Simulation summary

subsurface interstitial C under the Ru/Si-terminated CsCl-type RuSi(110) surface, 1.4 C/nm², most stable site at a depth of 2.15–4.3 Å by rev-vdW-DF2 => perpendicular height of carbon measured from the outermost atoms of the clean surface -3.12 Å, nearest-neighbor C–Si distance 1.83 Å, nearest-neighbor C–Ru distance 2.11 Å, net charge on carbon (Bader partitioning) -1.77 e
cell of 16 MgO formula units in the NaCl structure with 4 Be substituting for Mg, single SQS, (001) film coherently strained to VN, space group P1 by LDA (remark: not checked against measurements) => strain energy relative to the unstrained cell 11.4 meV per formula unit, average in-plane stress (tensile positive) -5.7 GPa, misfit strain um (biaxial, um > 0 for tension) -1.90 %